First-principles data

Crystal; Space group; Case; Functional; Remark; Substitution energy [eV]
MgIrGe; P4/nmm; Mn substituting for Ir, 1 in 8; GGA-PBEsol; -; 0.68
Hg7Se3Te4; Cm; Ga substituting for Hg (site 6 of 7), 1 in 21; r²SCAN; -; -0.32
Mo3Cr; Pm-3n; Co-for-Cr substitution, site fraction 1/8; r²SCAN; -; -0.13
SrCu2Si2; I4/mmm; Ag-for-Cu substitution, site fraction 1/10; r²SCAN; -; 0.34
MgTiAuAg; F-43m; Cu-for-Ag substitution, site fraction 1/8; GGA-PBEsol; -; 0.03
rhombohedral beta-CuCNS; -; Ni-for-Cu substitution, site fraction 1/8; LDA; doubtful: it includes the strain energy of another functional's geometry; 0.26
MgCu2SiS3Se; Cm; As-for-S substitution (site 2 of 2), site fraction 1/12; GGA-PBEsol; -; 2.06
Ba2Bi2O7; Imma; Rb-for-Ba substitution (site 2 of 2), site fraction 1/8; HSE; doubtful: it includes the strain energy of another functional's geometry; 5.73
ordered Mg0.5Hg0.5SiAs2; I-4; Ga-for-Si substitution (site 2 of 2), site fraction 1/16; r²SCAN; -; 0.27
ordered Sc0.5Al0.5N; C2/m; P-for-N substitution (site 1 of 4), site fraction 1/16; MS-PBEl; -; 3.67
Ca2Rh4InGa3; C222; Ba substituting for Ca, 1 in 6; r²SCAN; -; 0.62
Si3C; P-6m2; P-for-C substitution, site fraction 1/8; BEEF-vdW; -; -1.68